Crystal  Symmetry  System  Theory  Remark  Result
orthorhombic Pb3SnTi12  Imm2  -  GGA-PBEsol  -  density of states within about 0.4 eV of the Fermi level 1.208 states/eV per atom; shear modulus (Hill average) 36.03 GPa; Young's modulus (Hill average) 98.25 GPa; highest zone-centre vibration of the computed cell 272.6 cm⁻¹; energy of mixing from Ti3Sn and Ti3Pb in the Cmcm structure 0.437 meV/atom; Poisson's ratio (Hill average) 0.363
tetragonal Ga2NiFe  P4/mmm  Zn replacing Fe, 1 of 8 replaced  GGA-PBEsol  doubtful  density of states within about 0.4 eV of the Fermi level 0.396 states/eV per atom; spin polarisation near the Fermi level -0.04 %; net spin moment of the cell 2.478 μB; largest spin moment on one atom 1.635 μB
orthorhombic Ag2TeSe4  Pbam  vanadium replacing Te, 1 of 4 replaced  r2SCAN meta-GGA  -  density of states within about 0.4 eV of the Fermi level 0.322 states/eV per atom; spin polarisation near the Fermi level 15.83 %; net spin moment of the cell 1.287 μB; largest spin moment on one atom 1.804 μB
cubic AlV4Se8  F-43m  -  HSE06 hybrid DFT  -  density of states within about 0.4 eV of the Fermi level 0.219 states/eV per atom; spin polarisation near the Fermi level 60.09 %; largest spin moment on one atom 1.493 μB
tetragonal Sn2AlPt9  P4/mmm  neutral Pt vacancy (site 3 of 4), 24-atom supercell  OFR2  -  density of states within about 0.4 eV of the Fermi level 0.449 states/eV per atom
rhombohedral Nb2TaHfC4  R3m  -  GGA-PBEsol  -  density of states within about 0.4 eV of the Fermi level 0.311 states/eV per atom
rhombohedral Mo2NbHf3N6  R3  W replacing Hf (site 3 of 3), 1 of 12 replaced  AM05  -  density of states within about 0.4 eV of the Fermi level 0.275 states/eV per atom
CaY2Cu  P4/mmm  -  HSE06 hybrid DFT  -  density of states within about 0.4 eV of the Fermi level 0.764 states/eV per atom
hexagonal Co3N  P6322  C replacing N, 1 of 6 replaced  HSE12  doubtful: the cell isn't fully relaxed  density of states within about 0.4 eV of the Fermi level 0.065 states/eV per atom; spin polarisation near the Fermi level -68.39 %; net spin moment of the cell 37.01 μB; largest spin moment on one atom 2.401 μB
cubic Laves phase Al2La  -  Cd replacing Al, 1 of 32 replaced  HSE06 hybrid DFT  -  density of states within about 0.4 eV of the Fermi level 0.449 states/eV per atom
triclinic Zn7Ir3  P-1  -  vdW-DF-cx  -  density of states within about 0.4 eV of the Fermi level 0.314 states/eV per atom
Ti6O  C2/m  Bi substituting for Ti, 1 in 24  optB88-vdW  -  density of states within about 0.4 eV of the Fermi level 1.019 states/eV per atom
Ni3AgCu2Sn2  P-4m2  -  optB88-vdW  -  density of states within about 0.4 eV of the Fermi level 0.513 states/eV per atom
trigonal Al2Ga6N7P  P3m1  As replacing N (site 3 of 7), 3.57% As-doped  rev-vdW-DF2  -  density of states within about 0.4 eV of the Fermi level 0.042 states/eV per atom
tetragonal Mo2WNb  P4/mmm  neutral W vacancy, 32-atom supercell  r2SCAN meta-GGA  -  density of states within about 0.4 eV of the Fermi level 0.638 states/eV per atom
rhombohedral NiBa2P  R3m  -  BEEF-vdW  -  density of states within about 0.4 eV of the Fermi level 0.653 states/eV per atom
monoclinic ordered Zr0.5Ti1.5VC3  C2/m  -  DFT-LDA  -  density of states within about 0.4 eV of the Fermi level 0.361 states/eV per atom
hexagonal RuZr6Te2  P-62m  -  HSE06 hybrid DFT  -  density of states within about 0.4 eV of the Fermi level 0.548 states/eV per atom; shear modulus (Hill average) 68.48 GPa; Young's modulus (Hill average) 173.8 GPa; elastic constant C11 212.4 GPa; elastic constant C12 88.61 GPa; elastic constant C13 83.12 GPa
tetragonal Ti2Sr3O6  I4/mmm  N replacing O (next to 1 Ti), 16.7% N-doped  GGA-PBEsol  -  density of states within about 0.4 eV of the Fermi level 0.282 states/eV per atom
hexagonal Ni12Pt2Si7  P-6  neutral Pt vacancy (site 1 of 2), 42-atom supercell  HSE06 hybrid DFT  -  density of states within about 0.4 eV of the Fermi level 0.277 states/eV per atom
cubic SnRh3  Pm-3m  -  optB88-vdW  -  density of states within about 0.4 eV of the Fermi level 1.087 states/eV per atom
tetragonal ordered Hf0.2Ti0.8C  I4/m  Ta replacing Ti, 1 of 12 replaced  GGA-PBEsol  -  density of states within about 0.4 eV of the Fermi level 0.184 states/eV per atom
cubic InPdPtCa  F-43m  Hf replacing Ca, 1 of 8 replaced  r2SCAN meta-GGA  -  density of states within about 0.4 eV of the Fermi level 0.439 states/eV per atom
Cu3Au-type Pt3Ti  -  -  rMS-RPBEl  -  density of states within about 0.4 eV of the Fermi level 0.640 states/eV per atom